Relaxed structures from a DFT study of interstitial O near the interface of SiO2 on Si0.75Ge0.25(001) strained to Si

They can include metastable forms and reference structures, such as a clean host or a free molecule. Learned potentials proposed many of the starting structures, and made any amorphous part.

A periodic cell (Ge40H12O139Si226, charge -2), relaxed in HSE06:
417
Lattice="10.8886 10.8886 0 -10.8886 10.8886 0 0.5327 0.1803 30.2467" pbc="T T T"
O -0.934 6.305 0.064
O -2.534 2.566 0.227
O -8.065 8.189 0.184
O 2.915 8.203 0.216
O -2.563 13.615 0.278
Si 1.736 7.097 0.564
Si 1.68 17.974 0.63
Si -1.372 3.625 0.696
Si -3.478 7.491 0.662
Si -1.72 9.148 0.726
Si -6.943 9.306 0.671
Si 3.984 9.351 0.663
Si -9.589 12.137 0.746
Si 1.33 12.199 0.738
Si 4.469 14.996 0.669
Si -6.474 15.055 0.675
Si 7.235 12.411 0.802
Si -3.647 12.473 0.78
Si -3.411 18.267 0.809
Si -1.721 19.996 0.785
Si -1.439 14.669 0.863
Si -2.003 5.789 1.242
Si 2.841 5.449 1.901
Si 0.148 8.23 1.9
Si 2.853 16.293 1.866
Si -5.3 8.188 1.963
Si 5.614 8.219 1.982
Si -8.061 10.896 2.007
Si 2.87 10.957 2
Si -2.556 16.407 2.008
Si 0.114 19.081 1.995
Si 8.307 10.833 2.141
Si -2.583 10.87 2.09
Si -5.21 13.669 2.07
Si 5.776 13.711 2.121
Si 0.063 2.578 2.192
Si 0.058 13.495 2.198
Si -1.178 6.791 3.229
Si 1.516 4.059 3.309
Si -3.664 4.279 3.256
Si -6.645 6.744 3.286
Si 4.226 6.795 3.29
Si 1.491 9.563 3.311
Si -6.672 12.289 3.331
Si 4.265 12.33 3.32
Si 1.53 14.949 3.325
Si -9.399 9.527 3.378
Si -4.016 9.55 3.39
Si -3.886 15.033 3.42
Si -1.173 17.69 3.401
Si 6.881 9.542 3.451
Si -1.278 12.176 3.529
Si 9.615 12.175 3.551
Si -2.572 8.136 4.635
Si -2.626 2.776 4.75
Ge 0.109 5.411 4.689
Si -7.99 8.142 4.671
Si 2.869 8.186 4.657
Si -8.013 13.642 4.716
Si 2.901 13.64 4.723
Ge 5.621 16.243 4.678
Si -2.572 19.065 4.744
Ge 0.138 10.812 4.819
Ge -5.362 10.904 4.776
Ge 5.52 10.923 4.797
Si -2.571 13.646 4.798
Ge -5.339 16.346 4.761
Ge 0.166 16.289 4.766
Ge 0.13 21.701 4.847
Si -1.229 4.045 6.135
Ge -3.94 6.812 6.097
Ge 1.516 6.813 6.088
Si -1.275 9.444 6.135
Si -6.713 9.494 6.133
Si 4.162 9.505 6.133
Ge 1.525 12.273 6.142
Si -6.691 14.964 6.15
Si 4.227 14.972 6.138
Ge 1.556 17.705 6.145
Ge -9.363 12.273 6.156
Ge -3.955 12.288 6.178
Ge 6.955 12.292 6.181
Si -1.209 14.946 6.183
Ge -3.93 17.719 6.171
Si -1.258 20.36 6.209
Si 0.123 2.733 7.539
Si -2.57 5.421 7.49
Si 2.863 5.444 7.52
Si 0.115 8.143 7.503
Si -5.322 8.178 7.503
Si 5.545 8.199 7.528
Si -8.028 10.861 7.526
Si -2.578 10.857 7.516
Si 2.853 10.867 7.53
Si -5.337 13.643 7.545
Si 5.557 13.637 7.542
Si -2.566 16.307 7.533
Si 2.898 16.314 7.539
Si 0.131 19.03 7.538
Si 8.301 10.874 7.555
Si 0.138 13.606 7.555
Si 1.519 4.062 8.876
Si -1.236 6.785 8.856
Si 4.197 6.828 8.891
Si -3.958 9.519 8.873
Si 1.48 9.498 8.863
Si 6.926 9.524 8.896
Si -1.249 12.244 8.893
Si -6.698 12.265 8.862
Si 4.191 12.269 8.862
Si 9.644 12.262 8.904
Si 1.53 14.947 8.887
Si -3.929 14.959 8.893
Si 6.966 14.966 8.876
Si -1.227 17.675 8.886
Si 4.219 17.718 8.894
Si 1.495 20.392 8.881
Si -2.586 8.15 10.207
Si -2.59 19.039 10.222
Ge 0.121 5.405 10.253
Si 2.845 8.193 10.266
Ge 0.113 10.849 10.272
Ge -5.349 10.904 10.251
Ge 5.532 10.91 10.262
Si -8.004 13.621 10.259
Si -2.585 13.617 10.283
Si 2.889 13.616 10.268
Si 8.302 13.632 10.284
Ge -5.313 16.325 10.269
Ge 0.131 16.285 10.266
Ge 5.589 16.322 10.269
Si 2.861 19.078 10.27
Ge 0.116 21.747 10.276
Si -1.286 9.467 11.625
Si 9.606 9.472 11.629
Si -1.229 4.064 11.684
Ge -3.908 6.824 11.685
Ge 1.513 6.786 11.671
Si -6.717 9.566 11.663
Si 4.163 9.565 11.663
Ge 1.534 12.246 11.664
Ge -9.351 12.252 11.666
Ge -3.995 12.295 11.7
Ge 6.895 12.302 11.701
Si -1.229 14.943 11.685
Si -6.665 14.952 11.672
Si 4.23 14.954 11.672
Ge -3.915 17.709 11.689
Ge 1.521 17.675 11.675
Si 0.15 2.715 13.027
Si 0.047 8.108 13.002
Si -5.336 8.232 12.981
Si 5.547 8.232 12.981
Si -2.654 10.81 12.976
Si 8.235 10.814 12.976
Si 0.15 13.597 13.028
Si 0.05 18.998 13.002
Si -2.55 5.424 13.082
Si 2.918 5.42 13.056
Si -8.025 10.897 13.12
Si 2.86 10.895 13.122
Si -2.553 16.306 13.081
Si 2.924 16.307 13.059
Si -5.358 13.671 13.152
Si 5.532 13.673 13.155
Si -1.275 12.172 14.235
Si 9.617 12.174 14.233
Si 1.423 9.434 14.31
Si 1.426 20.323 14.309
Si 1.555 4.045 14.387
Si 4.262 6.883 14.356
Si -4.011 9.521 14.408
Si 6.877 9.52 14.406
Si 1.557 14.929 14.385
Si 4.265 17.772 14.357
Si -1.249 6.8 14.481
Si -6.713 12.306 14.546
Si 4.175 12.305 14.546
Si -3.913 15.017 14.488
Si 6.978 15.02 14.487
Si -1.251 17.686 14.477
Si 0.008 10.755 15.58
Si 10.898 10.754 15.579
Si 2.807 8.155 15.693
Si -2.514 13.53 15.677
Si 8.378 13.532 15.674
Si 2.808 19.043 15.694
Ge 0.205 5.409 15.786
Ge -5.116 5.746 15.831
Ge 5.77 5.745 15.831
Si -2.634 8.21 15.792
Si 8.251 8.206 15.793
Ge 0.205 16.293 15.778
Si 3.011 2.967 15.932
Ge -5.309 10.913 15.884
Ge 5.58 10.913 15.883
Si 3.012 13.854 15.934
O 1.059 0.877 16.325
O 1.057 11.769 16.323
Si -0.816 3.622 16.95
Si -0.817 14.511 16.949
Si 4.2 4.601 17.063
Si 1.809 6.57 17.103
Si -6.927 9.611 17.083
Si 3.962 9.613 17.08
Si 9.403 9.749 17.065
Si -1.485 9.752 17.067
Si -3.593 12.051 17.129
Si 7.299 12.053 17.125
Si 4.203 15.49 17.063
Si 1.807 17.454 17.097
Si 0.802 2.019 17.444
O 2.309 2.629 17.433
Si 0.8 12.907 17.445
O 2.308 13.518 17.435
Ge -3.959 7.182 17.503
Ge 6.924 7.18 17.508
O 3.02 5.601 17.63
O -2.523 10.907 17.625
O 8.366 10.905 17.621
O 3.02 16.489 17.628
H -7.859 10.54 17.775
H 3.028 10.544 17.77
H -1.263 4.005 18.3
O -5.874 14.867 18.327
H -1.263 14.9 18.298
O 5.019 14.871 18.328
O 1.093 7.214 18.415
O -0.901 8.962 18.379
O -4.086 12.912 18.424
O 6.809 12.918 18.418
O 1.082 18.089 18.407
O -0.905 19.845 18.379
Si -5.556 8.575 18.616
Si 5.323 8.575 18.619
O 0.306 1.27 18.787
O 0.305 12.154 18.786
O -3.346 4.487 19.145
Si -0.262 7.683 19.147
Si -4.58 14.298 19.095
Si 6.319 14.304 19.09
O -3.354 15.367 19.15
Si -0.267 18.565 19.146
O -1.301 6.428 19.184
O -1.312 17.316 19.199
Si -2.879 6.035 19.383
Si -2.89 16.916 19.392
O -4.967 9.869 19.455
O 5.912 9.868 19.46
O -6.137 7.553 19.768
O 4.733 7.556 19.768
Si 0.028 1.27 20.373
Si 0.029 12.162 20.373
O 0.146 8.172 20.63
O -5.065 14 20.589
O 5.841 14.006 20.586
O 0.16 19.054 20.624
O -1.558 12.113 20.741
O 9.328 12.089 20.734
O 0.663 2.625 20.941
O 0.677 13.519 20.927
O -3.131 6.338 20.969
Si -5.257 10.431 20.951
Si 5.631 10.424 20.96
O -10.191 10.799 20.958
O 0.689 10.803 20.968
O -6.258 11.691 21.011
O 4.65 11.7 21.028
O -3.148 17.205 20.98
O 3.263 13.882 21.246
O -7.643 13.875 21.25
Si -6.314 7.689 21.378
Si 4.549 7.69 21.378
Si -6.188 13.245 21.463
Si 4.721 13.257 21.466
Si 0.026 9.461 21.597
O -3.858 10.93 21.553
O 7.04 10.893 21.562
Si 0.045 20.345 21.589
O 1.587 4.98 21.671
O 3.032 7.277 21.736
O 1.601 15.875 21.666
O 3.057 18.165 21.737
Si 1.781 3.364 21.835
O -5.952 9.22 21.781
O 4.913 9.221 21.78
O -1.556 9.738 21.826
O 9.354 9.722 21.836
Si 8.592 11.149 21.844
Si -2.305 11.17 21.841
Si 1.795 14.257 21.818
O -5.342 6.705 22.196
O 5.526 6.71 22.194
Si -3.846 6.144 22.418
Si -3.88 17.016 22.422
Si 2.32 6.096 22.585
Si 2.346 16.984 22.58
O -3.888 4.586 22.872
O -3.94 15.465 22.889
O 0.744 9.18 22.999
O -5.681 13.422 22.987
O 5.227 13.454 22.988
O 0.786 20.063 22.982
O 1.543 2.826 23.329
O 8.736 11.839 23.281
O -2.166 11.853 23.285
O 1.55 13.722 23.315
O 3.461 5.288 23.388
O 3.484 16.158 23.373
O -3.151 7.007 23.593
O -3.175 17.865 23.604
O 1.308 6.729 23.658
O 1.355 17.616 23.675
Si -4.717 14.401 23.847
Si 6.225 14.415 23.833
H 1.931 3.248 24.103
H 1.985 14.135 24.066
Si 0.649 8.099 24.196
Si 0.665 18.986 24.177
O -0.875 7.796 24.546
O -0.867 18.657 24.463
Si -2.806 12.119 24.738
Si 8.101 12.106 24.738
O -3.692 13.469 24.669
O 7.225 13.463 24.655
Si 3.877 5.121 24.936
O -5.6 15.226 24.914
O 5.355 15.264 24.898
Si 3.939 16.024 24.909
Si -2.299 18.141 24.939
Si -2.315 7.248 24.968
O 7.172 10.827 25.149
O -3.709 10.833 25.166
O 1.398 8.682 25.475
O 1.349 19.567 25.494
O 2.692 4.235 25.576
O 4.057 6.577 25.594
O 2.773 15.11 25.571
O 4.063 17.482 25.567
O -2.209 5.838 25.748
O 9.331 12.326 25.746
O -1.565 12.374 25.738
O -2.146 16.752 25.764
O -2.965 8.405 25.909
O 7.974 8.413 25.888
O 5.456 8.823 25.945
O -5.472 8.861 25.976
H -8.071 10.636 26.119
H 2.856 10.649 26.067
Si -4.031 9.595 26.176
Si 6.879 9.581 26.152
O 0.729 2.721 26.426
O 0.769 13.619 26.374
Si 2.167 9.489 26.644
Si -6.36 7.685 26.673
Si 4.545 7.678 26.674
Si -8.766 9.471 26.674
Si -0.756 2.264 26.89
Si 1.931 3.702 26.93
Si -0.723 13.17 26.859
Si 2.043 14.481 26.869
O -1.627 3.602 27.178
Si -1.921 5.205 27.23
O -1.522 14.543 27.199
Si -1.916 16.118 27.238
O -7.674 8.413 27.277
O 3.266 8.461 27.273
O 3.047 2.752 27.647
O 6.909 10.209 27.647
O 3.111 13.537 27.621
O 1.099 10.022 27.734
O -4.019 10.256 27.658
O -5.595 15.072 27.691
O 5.261 15.078 27.668
O 1.466 4.926 27.787
O -5.52 6.859 27.787
O 5.408 6.867 27.788
O 1.612 15.697 27.825
O 1.059 20.855 27.783
O -0.731 6.025 27.899
O -3.311 5.388 28.048
O -5.618 12.375 28.03
O 5.377 12.365 27.983
O -0.706 16.948 27.952
O -0.521 12.136 28.085
O 10.305 12.068 28.095
O -3.288 16.284 28.06
Si 4.576 13.736 28.28
Si -6.384 13.779 28.297
Si 6.014 16.363 28.347
Si -4.869 16.366 28.36
Si 6.142 11.138 28.731
Si 0.177 10.837 28.781
Si 11.003 10.791 28.81
Si -4.787 11.178 28.751
Si 0.577 16.441 28.813
Si 0.463 5.646 29.021
O 1.801 6.6 29.42
O -0.93 9.848 29.414
H -3.308 7.656 29.468
O 9.922 9.758 29.453
O 5.092 10.213 29.535
O 1.393 17.624 29.544
O -5.789 10.219 29.586
H -3.157 18.202 29.624
O 0.134 4.131 29.673
O 7.192 11.79 29.749
O -3.706 11.893 29.708
O 4.468 14.017 29.867
O -6.487 14.085 29.883
O 0.016 15.368 29.869
O 1.06 11.32 30.034
O -5.095 16.29 29.968
O 5.769 16.277 29.95
H 2.439 2.365 30.055
O -9.922 11.256 30.094
H 2.411 13.397 30.088
